{"formula": "reaction Pt(MeCp)(CH3)2* → Pt(MeCp)(CH3)* + CH3* on Si-terminated PtSi(011) (axes b < a < c)", "xc": "r2SCAN+rVV10//rev-vdW-DF2", "remark": "the same calculation in rev-vdW-DF2 missed its lab check; the barrier may be far too high, as the path may not begin at the reactant's lowest pose", "ETS − EIS, with the adsorbed reactant as initial state [eV]": 0.79}
{"formula": "clean RuAl(110) slab", "case": "surface Al atom (bonded to 6 Ru and 3 Al, and to Ta of the adsorbate; 0.1 Å below the adsorbate-free surface's top heavy atom) beside reacted Ta(NMe2)5 (split into C8H24N4Ta (on Al and Ru), C2H5N (on Al and Ru) and H (on Ru)), coverage 1.00 × 10¹⁴ cm⁻²", "xc": "r2SCAN on r2SCAN+rVV10 geometries", "remark": "other products may be lower", "Bader charge on Al in the ground state [e]": 1.77, "Bader charge of Al with the core hole (hole charge included) [e]": 0.29}
{"formula": "ZnTe", "sg": "F-43m", "case": "slip by 1/2[1-10] on (111), in the shuffle set, under 2% tensile biaxial strain in the plane", "xc": "PBEsol on r2SCAN geometries", "remark": "not checked against measurements", "unstable SFE with both in-plane and out-of-plane relaxation [mJ/m²]": 657}
{"formula": "monoclinic HfO2", "case": "H interstitial complexed with a F interstitial (H_i–F_i), charge -1, spin 1/2, about C1 symmetry, nucleus: Hf with 7 O at 2.04 to 2.25 Å, 5.67 Å from the atom with the most spin", "xc": "PBEsol on HSE06 geometries", "remark": "hardly checked against measurements for such a metal; this charge is never the stable one; the orbital term is left out, and may be large; the isotropic part lacks core polarization", "A_iso(¹⁷⁷Hf) [MHz]": 17.4, "axial hyperfine constant b of hafnium-177 with A∥ = a + 2b [MHz]": -0.42}
{"formula": "gas-phase reaction RuFCl3⁻ → RuFCl2 + Cl⁻", "xc": "ωB97M-V//ωB97X-D3(BJ)", "remark": "not checked against measurements", "dissociation energy D_0 [eV]": 3.09}
{"formula": "the gas-phase abstraction Ru(C6H6)(chd) + OH → Ru(cyclo[CH2CHCHCHCHCH])(C6H6) + H2O", "case": "chd: 1,3-cyclohexadiene", "xc": "transition-state theory with Eckart tunneling on ωB97M-V//ωB97X-D3(BJ)", "remark": "not checked against measurements; in ωB97M-V at 300 °C it's limited by collisions, so only an upper bound; part of the path wasn't followed, so the barrier may be higher; overstated, as the saddle lies below the reactants", "base-10 logarithm of the limiting high-pressure rate constant k∞ in cm³ molecule⁻¹ s⁻¹ at 100 °C": -9.3, "base-10 logarithm of the limiting high-pressure rate constant k∞ in cm³ molecule⁻¹ s⁻¹ at 200 °C": -9.2, "base-10 logarithm of the limiting high-pressure rate constant k∞ in cm³ molecule⁻¹ s⁻¹ at 300 °C": -9.3, "base-10 logarithm of the limiting high-pressure rate constant k∞ in cm³ molecule⁻¹ s⁻¹ at 400 °C": -9.6}
{"formula": "cuprite (Cu2O)", "case": "Cr interstitial (Cr_i)", "xc": "DD-RSH-CAM", "remark": "this charge state isn't settled", "Cr–O nearest-neighbour bond length for charge +4 [Å]": 1.95, "Cr–O nearest-neighbour bond length for charge 0 [Å]": 1.95}
{"formula": "a-In–Ga–Zn–O with cation ratio In:Ga:Zn = 1:2:1", "case": "Ga atom (neighbours O at 1.87, 1.90, 1.91, 2.01 and 2.02 Å; nearest metal Ga at 2.87 Å; 5.08 Å from the defect) at an O vacancy (charge +1; the missing O was bonded to 1 In, 2 Ga and 1 Zn; nearest metals Ga at 1.8 Å, Zn at 2.3 Å, Ga at 2.4 Å, In at 2.5 Å and Ga at 3.6 Å)", "xc": "LAK on r2SCAN geometries", "remark": "not checked against measurements; a learned potential made the glass; the isotropic part lacks core polarization; this form is never the stable one in HSE06", "A_iso(⁶⁹Ga) [MHz]": 52.4, "⁶⁹Ga principal hyperfine coupling (smallest in magnitude) [MHz]": 50.3, "⁶⁹Ga hyperfine principal value (intermediate in magnitude) [MHz]": 50.6, "largest-magnitude principal value of the ⁶⁹Ga hyperfine tensor [MHz]": 56.3}
{"formula": "the reaction Ta(NH3)F5* → Ta(NH2)F5* + H* on N-terminated ε-TaN(10-11)", "xc": "harmonic transition-state theory on optB88-vdW//rev-vdW-DF2", "remark": "the same calculation in rev-vdW-DF2 missed its lab check on barriers; the barrier may be far too high, as the path may not begin at the reactant's lowest pose", "log10 of the rate constant of the forward reaction in s⁻¹ at 200 °C": -2.7, "log10 of the rate constant of the forward reaction in s⁻¹ at 300 °C": 0.0, "log10 of the rate constant of the forward reaction in s⁻¹ at 400 °C": 2.0}
{"formula": "gas-phase DEA channel C2F5 + e⁻ → CF3 + CF2⁻", "case": "parent molecule: pentafluoroethyl radical", "xc": "r2SCAN-D4//ωB97X-D3(BJ)", "remark": "not checked against measurements", "minimum energy thermochemically required for the reaction at 0 K [eV]": 2.13}
{"formula": "bare Au(111)", "case": "reaction SiMe3(NMe2) → SiMe3* + NMe2* (dissociative adsorption), 1.16 nm² cell", "xc": "r2SCAN+rVV10", "ΔE_ZPE of the intrinsic activation barrier (adsorbed state → TS) [eV]": -0.04, "ΔZPE of the transition state relative to the separated reactants [eV]": -0.05, "ZPE contribution to the adsorption energy of the precursor state before reaction [eV]": -0.01}
{"formula": "added oxygen atom in amorphous W2C", "case": "most favorable site in a single supercell, 2.04, 2.07, 2.09 and 2.10 Å from nearby W atoms, zero-point energy not included", "xc": "PBEsol on rescaled r2SCAN geometries", "remark": "not checked against measurements; a learned potential made the glass", "dissolution energy per atom from gaseous triplet O2 at the most stable site [eV]": -1.90}
{"formula": "clean (2 × 1) Si(001) surface", "case": "band of the C-H stretch of CH bonded to three Si (one mode per cell) at the reacting site after the step PH3(g) → PH2* + H* (at the two atoms of one dimer (bare Si and bare C)), cell area 2.4 nm²", "xc": "r2SCAN+rVV10", "remark": "the product may have lower forms", "wave number (harmonic) [cm^-1]": 3007, "ν_anh (Morse estimate) [cm^-1]": 2873, "harmonic freq. (deuterated, H → D) [cm^-1]": 2206}
{"formula": "complexation reaction [GeF3(OH)(H2O)2] + HF ⇌ [GeF4(H2O)2] + H2O in aqueous medium", "xc": "r2SCAN-D4/SMD//B3LYP-D4 with 12 explicit outer waters", "remark": "not checked against measurements, and ωB97M-V/SMD's mean absolute error on binding constants is 1.8 log units", "log K at 25 °C": 5.0}
{"formula": "substitutional N on the O site in amorphous In-Zn-O (In:Zn = 1:2)", "xc": "r2SCAN", "remark": "a learned potential made the glass; not checked against measurements, and a related check on crystals missed", "standard deviation σ of the site-resolved reaction energies for filling oxygen vacancies of charge 0 from ½N2 to give defects of charge -1 with the Fermi level at the bottom of the conduction band [eV]": 0.33, "standard deviation σ of the site-resolved reaction energies for filling oxygen vacancies of charge +2 from ½N2 to give defects of charge -1 with the Fermi level at the bottom of the conduction band [eV]": 1.02}
{"formula": "the gas-phase dissociative electron attachment e⁻ + SnMe3(GeH3) → SnMe2(GeH3)⁻ + CH3", "xc": "ωB97M-V//ωB97X-D3(BJ)", "remark": "not checked against measurements", "minimum energy thermochemically required for the reaction at 0 K [eV]": 0.90}
{"formula": "the gas-phase reaction Hf(CH3O)(MeCp)2(CH3) + HOSiH2OSiH2OH → Hf(OSiH2OSiH2OH)(MeCp)2(CH3) + CH3OH", "case": "second reactant: a molecular model of a pair of neighbouring silanols; surface modeled: silica", "xc": "PBE0-D3(BJ)//ωB97X-D3(BJ)", "remark": "not checked against measurements", "enthalpy of reaction at 298 K [kJ mol⁻¹]": -41.1}
{"formula": "hexagonal InP", "sg": "P6_3mc, hexagonal", "case": "Holt-type inversion boundary lying in the (10-10) plane, translation state displaced in-plane from the ideal structure, recurring with a period of 29 Å", "xc": "r2SCAN", "remark": "not checked against measurements", "calculated decrease in band gap [eV]": 0.336, "valence band maximum relative to that of the perfect crystal [eV]": 0.268, "conduction band offset relative to the perfect crystal (positive upward) [eV]": -0.068}
{"formula": "amorphous Ga-Zn mixed oxide with a molar Ga-to-Zn ratio of 1:5", "case": "Zn atom (bonded to 5 O; 3.87 Å from the defect) at an O vacancy (charge +2; the missing O was bonded to 1 Ga and 2 Zn; nearest metals Zn at 2.3 Å, Zn at 2.6 Å, Zn at 2.7 Å, Zn at 2.7 Å and Ga at 3.1 Å)", "xc": "r2SCAN", "remark": "such values missed their lab check; a learned potential made the glass; includes a lasting rearrangement of the glass", "⁶⁷Zn NMR quadrupolar coupling parameter C_Q [MHz]": 15.7, "EFG asymmetry parameter η": 0.67}
{"formula": "vapor-phase exchange reaction of NbBr5 with SiH3N(CH3)2 yielding Nb(N(CH3)2)Br4 and SiH3Br", "xc": "PW6B95-D3(BJ)//ωB97X-D3(BJ)", "remark": "not checked against measurements", "enthalpy of reaction at 298 K [kJ mol⁻¹]": -41.0}
{"formula": "the gas-phase reaction Ir(MeCp)(chd) → Ir(MeCp) + chd", "case": "chd: 1,3-cyclohexadiene", "xc": "r2SCAN+rVV10//PBE0-D3(BJ)", "remark": "not checked against measurements", "reaction enthalpy at 298 K [kJ mol⁻¹]": 457.6}
{"formula": "a-Al2O3 (7.2 OH/nm²)", "case": "HCOOH adsorbed, 1.11 nm² supercell", "xc": "r2SCAN+rVV10", "remark": "not checked against measurements; includes a surface proton's move; one patch of a glass that a learned potential made; the slab has a lower form", "non-dissociative adsorption energy (negative if bound) [eV]": -1.32}
{"formula": "a-SiO2 (4.1 OH/nm²)", "case": "etch step (*O)3SiF + CF4(g) → (*O)2SiF2 + *OCF3 (CF4 breaking the Si-O back bond), at the Si atom initially bonded to one F (1.56 Å) and three O (1.61, 1.62, 1.63 Å), 1.63 Å bond cleaved, 1.45 nm² surface cell", "xc": "HSE06-D3(BJ)//r2SCAN+rVV10 with a ωB97M-V cluster correction", "remark": "not checked against measurements; one patch of a glass that a learned potential made; one site of one small amorphous model; the surface is metastable, as it has a lower form", "adsorption energy E_ads before reaction (negative = exothermic) [eV]": -0.52, "E_rxn (product minus isolated reactants) [eV]": -1.63}
{"formula": "gas-phase reaction HfH4 + NH3 → HfH3(NH2) + H2", "xc": "PBE0-D3(BJ)", "remark": "not checked against measurements", "reaction enthalpy at 298 K [kJ mol⁻¹]": -131.7, "ΔrS(298 K, 1 bar) [J/(mol K)]": 6}
{"formula": "Si-terminated hexagonal MoSi2(10-11) with an adsorbed layer of CH3", "case": "surface cell area 1.07 nm²", "xc": "optB88-vdW//rev-vdW-DF2", "remark": "not checked against measurements", "adsorption energy per adsorbate averaged over the adlayer, 0.9 per square nanometre, negative if bound [eV]": -2.43, "adsorption energy per adsorbate averaged over the adlayer, 2.8 per square nanometre, negative if bound [eV]": -2.38, "adsorption energy per adsorbate averaged over the adlayer, 3.7 per square nanometre, negative if bound [eV]": -2.36, "adsorption energy per adsorbate averaged over the adlayer, 5.6 per square nanometre, negative if bound [eV]": -2.31}
{"formula": "CH3N(CH2)CH2CH(CH3)O(a) → CH3N(CH)CH2CH(CH3)O(a) + H(a) on the Ni(111) facet", "xc": "r2SCAN+rVV10//rev-vdW-DF2", "remark": "the same calculation in rev-vdW-DF2 missed its lab check", "ETS − EIS, with the adsorbed reactant as initial state [eV]": 0.60}
{"formula": "the gas-phase dissociative ionization e⁻ + ZrCl(OEt) → Zr(OEt) + Cl⁺ + 2 e⁻", "xc": "r2SCAN-D4//ωB97X-D3(BJ)", "remark": "not checked against measurements; a ground state's spin is unsure", "minimum energy thermochemically required for the reaction at 0 K [eV]": 18.41}
{"formula": "combined attack of H3PO4(aq) and H3O⁺(aq) that cleaves the Si–N bond in silicon nitride modeled as the cluster SiF3-N(SiH3)2", "case": "associative mechanism, 3 additional explicit waters, preformed etchant complex at 1 mol/L", "xc": "ωB97M-V/SMD//B3LYP-D4", "remark": "this method missed its lab check", "G_rel of the product complex (25 °C, reference: infinitely separated reactants) [kJ mol⁻¹]": -5.8}
{"formula": "the aqueous cleavage of the Si-O bond of Si(OSiH3)(OH)2-OSiH3 (a cluster model of SiO2) by HF", "case": "1 further explicit water, etchant at 1 mol/L, associative path", "xc": "B3LYP-D4/C-PCM", "remark": "this method missed its lab check", "Gibbs free energy rise ΔG (25 °C, between the two barrier-defining points of ωB97M-V) [kJ mol⁻¹]": 93.5}
{"formula": "polar orthorhombic (Pca21) ZrO2 with Pb on 6.25% of the cation sites and compensating vacancies on 3.12% of the O sites", "case": "stress-free, one quasi-random Zr30Pb2O62 cell", "xc": "r2SCAN", "remark": "not checked against measurements", "a-axis lattice parameter [Å]": 5.319, "b-axis length [Å]": 5.065, "unit-cell edge c [Å]": 5.135}
{"formula": "reactant complex of the gas-phase ligand exchange MoOF4 + SiH3N(CH3)2 → MoO(N(CH3)2)F3 + SiH3F", "case": "singlet state", "xc": "ωB97X-D3(BJ)", "r_Si–F (bond formed during the reaction) [Å]": 2.81, "Mayer bond order for the silicon–fluorine bond established in the course of the reaction": 0.04}
{"formula": "(110) face of bare molybdenum", "case": "ordered monolayer of the amine C12H27N (R-NH2 → RNH2*, R = dodecyl), packing density 4.77 molecules/nm², 1 per supercell", "xc": "rev-vdW-DF2", "remark": "this kind of calculation missed its lab check; such tilts were far too large", "tilt angle of the tails relative to the surface normal [°]": 32}